First-principles data

We ran r2SCAN with a full core hole on an O atom (neighbours Zn at 2.10 Å (which has 5 O), In at 2.20 Å (5 O), In at 2.27 Å (5 O), In at 2.33 Å (6 O); 2.66 Å from the defect) at an O vacancy (charge +2; the missing O was bonded to 2 In and 2 Zn; nearest metals Zn at 2.5 Å, Zn at 2.5 Å, In at 2.5 Å, In at 3.0 Å and Zn at 3.1 Å) in amorphous In-Ga-Zn-O (In:Ga:Zn = 2:1:3) (remark: such values missed their lab check; a learned potential made the glass) and found that its shift in the O K-edge absorption threshold with respect to the same atom without the defect is -0.58 eV and its ΔE_centroid (O K-edge XAS, relative to the same atom without the defect) is -0.44 eV.